compound; symmetry; theory; result
V2MoO8; No. 12; HSE06; calculated band gap E_g 0.83 eV
C14H6N6Se; No. 4; r2SCAN+D4; calculated density 1.94 g/cm3
CoRhZrTe6; Cm; r2SCAN+rVV10; "largest local moment 1.34 μB; magnetic polarization J 0.00 T; abs(P(E_F)) 0.00 %; ferromagnetic stabilization energy relative to the lowest competing magnetic order -9 meV per magnetic atom"
BaCdPF(21-30); No. 186; r2SCAN; specific surface energy 0.60 J/m2